## Pt1 Y2 [Pnma]
r²SCAN results
heat of formation: -1.00 eV atom⁻¹

## Ba2 Pt1 Rh1 [Amm2]
r²SCAN results
heat of formation: -0.51 eV atom⁻¹